Calculated properties

The reaction NH2(surface) + 1/2 F2(g) → F(surface) + 1/2 N2(g) + H2(g) on AlN(0001) having three Al–NH2 and one Al–NH3 per four top-layer Al atoms, with 1.0 Al–NH2 per nm² then converted to Al–F (periodic surface cell, 1.00 nm² in area) was studied in HSE06//r2SCAN+rVV10 (remark: not checked against measurements; the polar slab has an unscreened field), where its mean reaction energy between zero coverage and this coverage equals -3.55 eV.
Within rev-vdW-DF2 on r2SCAN+rVV10 geometries, one H2 molecule on free-standing graphene with a divacancy whose 4 rim atoms are replaced by N (remark: r2SCAN+rVV10 missed its lab check on the few such cases measured; one such state, which may not be the lowest) is found to have an energy relative to the free gas (dissociated and chemisorbed) of -3.06 eV.
gaseous TiCp(OH) (name: (cyclopentadienyl)(hydroxo)titanium) was studied in binary-encounter-Bethe (BEB) theory on Hartree-Fock orbitals with an ωB97M-V threshold (remark: not checked against measurements; Hartree-Fock's electronic state may differ from DFT's), where its maximum total ionisation cross section by electron impact equals 16.3 Å² and its electron energy at which the ionization cross section peaks equals 76 eV.
Within ωB97X-D3(BJ), gaseous AlCl2(OH) (name: dichloro(hydroxo)aluminium) is found to have an energy of zero-point vibrations of 0.467 eV, a lowest normal-mode frequency (harmonic) of 152 cm^-1 and a highest harmonic vibrational frequency of 3958 cm^-1.